Calculated properties

At the r2SCAN+rVV10 level, a neutral Mn-on-Si antisite in MnFeSi2 [P4/mmm] (32-atom cell) shows a DOS spin polarization near EF of -29.57 %, a total magnetization of the cell of 7.912 μ_B and a maximum site-projected spin moment of 2.636 μ_B.